Calculated properties

According to HSE06, aluminium tantalate in Pc has a calculated smallest direct gap of 4.983 eV. At the PW91 level, Li2BiNbO6 in R-3 (same cell size and shape as Li2TaNbO6) shows a mean electron effective mass of 0.70 m_e. At the rVV10 level, Ti2Ta3C5 in C2/m shows a density of states within about 0.2 eV of the Fermi level of 0.308 states/eV per atom. According to r2SCAN, a 2D sheet of Sn2SeTe (remark: doubtful: the k-points may have missed a band edge, or a crossing of bands) has a hole mass (harmonic mean over directions) of 0.088 m_e. At the vdW-DF-C09 level, BiRuO3 in R3c shows a volume of 12.0 Å³/atom. At the r2SCAN level, Ba2ScTaO6 in Pmm2 (+3% uniaxial strain along [100]) (remark: doubtful) shows a mean electron effective mass of 0.54 m_e. At the r2SCAN level, MoRh9 in P-6m2 shows a density of states within about 0.2 eV of the Fermi level of 1.411 states/eV per atom. According to GW (G0W0@PBE), GaAl2Sb3 in P3m1 ((10-10) in-plane biaxial strain of +2.4%, no out-of-plane cell relaxation) has a calculated smallest direct gap of 0.726 eV.